Calculated properties

r2SCAN meta-GGA run on Sc₄TlIn₃Se₈ in #166 finished: hole mass (harmonic mean over directions) = 0.216 m_e, energy of mixing from ScInSe2 and ScTlSe2 in the R-3m structure = 0.496 meV/atom
MACE-MPA-0 (machine-learned potential) run on Zr₃MoRu₂Si₃ in #38, (0 1 0) face, 17.7 Å film finished: surface energy = 2.3 J/m2
LDA+U run on Ba₂SrV₂O₈ in #166, point defect Srᵢ⁰, 26-atom cell finished: calculated widest gap near the Fermi level = 3.045 eV, calculated gap between filled and empty levels = 0.000 eV
r2SCAN meta-GGA run on Ba2BiNbO6 in C2/m finished: lattice constant a = 10.46 Å, lattice constant b = 6.044 Å, lattice constant c = 6.111 Å